## Pb<sub>2</sub>MnI<sub>6</sub> [P-31m, #162]
r2SCAN+rVV10 results
mean atomic volume: 39.9 Å³/atom

## Au<sub>2</sub>PdIn [I-4m2, #119]
HSE06 results
remark: doubtful: it includes the strain energy of another functional's geometry
formation enthalpy: -0.37 eV per atom

## CsRbCd<sub>2</sub>Bi<sub>2</sub> [P4mm, #99], using the CsRbMg<sub>2</sub>Bi<sub>2</sub> cell parameters
optB88-vdW results
density of states within about 0.2 eV of the Fermi energy: 0.135 states/eV per atom

## FeSi<sub>2</sub> [Fmmm, #69]
PBEsol results
total magnetic moment per atom: 0.00 Bohr magnetons per atom

## ZrO [Fm-3m, #225], using the ZrC cell parameters
LAK results
theoretical electronic band gap: 0.00 eV

## Mg<sub>3</sub>HgSSe<sub>3</sub> [Amm2, #38]
PBEsol results
compression modulus: 50 GPa

## PbGe<sub>2</sub>S<sub>6</sub> [Fdd2, #43]
r²SCAN results
static relative permittivity: 10.2

## MnSi2 [Fm-3m]
HSE06 results
density of states within about 0.2 eV of the Fermi energy: 0.485 states/eV per atom
spin polarisation of the electronic states near the Fermi level: -61.99 %
C11: -56.85 GPa
C12: 134.9 GPa
C44: -24.32 GPa
maximum local spin moment: 2.594 Bohr magnetons

## L21 CrCo<sub>2</sub>Al, (001) in-plane biaxial strain of +1%
PBEsol results
density of states within about 0.2 eV of the Fermi energy: 0.999 states/eV per atom
average Fermi velocity: 1.240 10⁵ m/s
spin polarisation of the electronic states near the Fermi level: 99.35 %
maximum local spin moment: 1.472 Bohr magnetons
strain energy: 1.684 meV per atom
average in-plane stress (σ<sub>xx</sub> + σ<sub>yy</sub>)/2 (tensile > 0): 2.343 GPa

## AcAgOS [P4/nmm, #129]
HSE06 results
formation enthalpy: -2.12 eV per atom

## TaWInC [P-6m2, #187]
PBEsol results
remark: without LO-TO splitting
maximum zone-center phonon frequency (no LO-TO splitting): 694 cm-1

## ZrAl<sub>2</sub>Ge [I4/mmm, #139]
PBEsol results
C13: 46.68 GPa
C33: 205.4 GPa
C44: 62.73 GPa
polarization-averaged intraband plasma energy: 4.566 eV
ħω_p,ab: 4.199 eV
c-axis unscreened plasma energy: 5.221 eV